Simulation summary

Crystal; Case; Method; Remark; net Mo deposition per ALD cycle at 300 °C [atoms/nm²]; net Mo deposition per ALD cycle at 400 °C [atoms/nm²]
thermal ALD of Mo on Mo(110) from MoO2F2, then HCOOH; doses: 10 Pa for 2 s then 100 Pa for 10 s, with 5 s purges; a mean-field microkinetic model on optB88-vdW//rev-vdW-DF2 (worse than guessing on published processes); "this model missed its lab check; saturation is unsure, as dense layers rebuild the surface; no growth of Mo, with solid MoO2 favoured; that may be false, as this functional puts deposition too far uphill"; 0.00; 0.00